Formula  Case  Functional  Remark  Principal ⁸⁷Sr hyperfine value (smallest in size) [MHz]  Principal ⁸⁷Sr hyperfine value (middle in size) [MHz]  Principal ⁸⁷Sr hyperfine value (largest in size) [MHz]
tetragonal SrTiO3  oxygen–strontium divacancy, charge +1, spin 1/2, on the O site with 4 Sr and 2 Ti at a mean 2.49 Å, about C1 symmetry, nucleus: Sr with 12 O at 2.64 to 2.96 Å, 2.94 Å from the atom with the most spin  hybrid DFT (HSE06)  this charge is never the stable one; some of the distortion may be the host's own; the isotropic part lacks core polarization  2.04  2.16  2.59